First-principles data

We ran r²SCAN on a Ni atom occupying a W lattice site in W₂N (No. 141) and found that its Bader charge on Ni is -0.04 e, its magnetic moment on the Ni atom is 0 μ_B, its relaxation volume is -0.8 Å^3, its minimum Ni-N distance is 2.19 Å and its minimum Ni-W distance is 2.54 Å. When Ni diffusion via vacancies in NbN (No. 187) (N-site substitutional–vacancy pair, vacancy also on the N site) is calculated with r²SCAN, the net Bader charge of the Ni atom in the transition state is -0.98 e, the Ni magnetic moment at the saddle point is 0 μ_B, the defect relaxation volume in the saddle-point configuration is 11.0 Å^3, the nearest nickel-niobium distance at the transition state is 2.28 Å and the nearest nickel-nitrogen distance at the transition state is 2.94 Å. When Ni diffusion via vacancies in TiSi₂ (No. 63) (on the Si site, paired with a V_Si, axes a < c < b) is calculated with r²SCAN, the net Bader charge of the Ni atom in the transition state is -0.29 e, the Ni magnetic moment at the saddle point is 0 μ_B, the defect relaxation volume in the saddle-point configuration is -6.4 Å^3, the nearest nickel-silicon distance at the transition state is 2.46 Å and the nearest nickel-titanium distance at the transition state is 2.55 Å. When (111) cleavage with Ni replacing Rh atoms at the fracture plane in Rh (No. 225) (Γ_Ni = 4.0 nm⁻² (1 per 4 primitive 2D cells), cell charge q = 0, cut between atomic planes spaced by 2.19 Å, post-cleavage state with Ni on the geometry-optimized surface) is calculated with r²SCAN (remark: r2SCAN probably overstates the clean faces' magnetism), the Bader charge on Ni is 0.24 e, the minimum Ni-Rh distance is 2.612 Å, the height of nickel relative to the outermost substrate atom is -0.04 Å and the magnetic moment on the Ni atom is 1.12 μ_B. We ran r²SCAN on Ni diffusion via vacancies in TaB₂ (No. 191) (Ta-site substitutional–vacancy pair, vacancy also on the Ta site) and found that its QTAIM charge of Ni in the ground-state configuration is 0.26 e, its magnetic moment of Ni in the lowest-energy state is 0 μ_B, its relaxation volume in the lowest-energy state is -4.9 Å^3 and its minimum Ni-B distance in the ground state is 2.05 Å. We ran r²SCAN on an extra Ni atom in amorphous SiOCN with 11% H (charge +2, mean over cells' lowest sites) (remark: the glass is a bond-switching model) and found that its Bader charge of Ni is 1.17 e and its total spin moment M_tot is 2 μ_B. When one Ni interstitial in organosilicate glass (SiCOH) with one CH3 per Si (charge state q = +1, lowest-energy site per supercell, averaged over supercells) is calculated with r²SCAN (remark: the glass is a bond-switching model), the Bader charge of Ni is 0.75 e and the total spin moment M_tot is 1 μ_B. We ran r²SCAN on r²SCAN+rVV10 geometries on a surface Ni atom (bonded to 5 Si, and to C and Ni of the adsorbate; 0.3 Å above the adsorbate-free surface's top heavy atom) beside intact adsorbed Ni(CO)4 on bare NiSi(010), in the setting Pnma, whose b is the shortest axis (coverage 0.89 per nm²) (remark: the thin slab distorts; the surface is metastable, as it has a lower form; partly dissociated, with a bond stretched by over 18%; at best metastable, as a reacted form is lower) and found that its ground-state q_Bader(Ni) is -0.03 e and its QTAIM charge of Ni in the presence of the core hole, including the hole's charge is 0.23 e.